First-principles data

According to r2SCAN+DMFT at 600 K with U = 8.5 eV and a fixed double counting, MnGe5Te6Se (R3m) (u: 8.5, double counting: fixed, bands: r2scan, kelvin: 600) has a resistivity change with the assumed scattering rate scaled by 0.1 of 51 %.
According to r2SCAN+DMFT at 600 K with no U on the anions, Mg2MnCu3Sb3 (Imm2) (double counting: following, bands: r2scan, kelvin: 600) has a resistivity change with the assumed scattering rate scaled by 0.1 of 87 %.
According to r2SCAN+DMFT at 600 K with a fixed double counting, antiperovskite Mn3CuN (double counting: fixed, bands: r2scan, kelvin: 600) has a resistivity change with the assumed scattering rate scaled by 0.1 of 1 %, a DMFT-calculated S²/ρ in the PM phase at 600 K of 0.0 μW/(cm K²) and a paramagnetic DMFT electronic thermal conductivity at 600 K of 6.5 W m-1 K-1.
At the r2SCAN+DMFT at 600 K level, Cu2GaO4 (R-3m) (double counting: following, bands: r2scan, kelvin: 600) shows a resistivity change with the assumed scattering rate scaled by 0.1 of 77 %.
According to r2SCAN+DMFT at 600 K with a fixed double counting, Ho3Mn2Ni7 (R-3m) (double counting: fixed, bands: r2scan, kelvin: 600) has a resistivity change with the assumed scattering rate scaled by 0.1 of 8 %, a DMFT-calculated S²/ρ in the PM phase at 600 K of 0.4 μW/(cm K²) and a paramagnetic DMFT electronic thermal conductivity at 600 K of 10.6 W m-1 K-1.
At the r2SCAN+DMFT at 600 K with a fixed double counting level, Dy4CrMn3BeB15 (Pm) (double counting: fixed, bands: r2scan, kelvin: 600) shows a resistivity change with the assumed scattering rate scaled by 0.1 of 35 % and a paramagnetic DMFT electronic thermal conductivity at 600 K of 4.1 W m-1 K-1.
According to r2SCAN+DMFT at 600 K with a fixed double counting, MnFe (P4/mmm) (double counting: fixed, bands: r2scan, kelvin: 600) has a resistivity change with the assumed scattering rate scaled by 0.1 of 14 %, a DMFT-calculated S²/ρ in the PM phase at 600 K of 0.0 μW/(cm K²) and a paramagnetic DMFT electronic thermal conductivity at 600 K of 20.9 W m-1 K-1.
At the r2SCAN+DMFT at 600 K with a fixed double counting level, ScMnCo4Al2 (P4/mmm) (double counting: fixed, bands: r2scan, kelvin: 600) shows a resistivity change with the assumed scattering rate scaled by 0.1 of 28 % and a paramagnetic DMFT electronic thermal conductivity at 600 K of 6.3 W m-1 K-1.